DFT results

According to r2SCAN, LaCo2Ga2 [P4/nmm] has a ΔHf of -0.29 eV atom⁻¹. According to r2SCAN, rhombohedral La6Zn7 [No. 166] has a ΔHf of -0.25 eV atom⁻¹.